Within hybrid DFT (HSE06), the Sn-vacancy pair (Sn(In)–V(In)) in bixbyite indium sesquioxide (charge -1, spin 1/2, on the In site with 6 O at a mean 2.18 Å and the In site with 6 O at a mean 2.19 Å, about C1 symmetry, nucleus: In with 6 O at 2.16 to 2.20 Å, 2.2 Å from the atom with the most spin) (remark: this charge is never the stable one; the isotropic part lacks core polarization) is found to have an isotropic part of the ¹¹⁵In hyperfine interaction of -160 MHz and an axial hyperfine parameter b for indium-115 (with A∥ = a + 2b) of -0.67 MHz.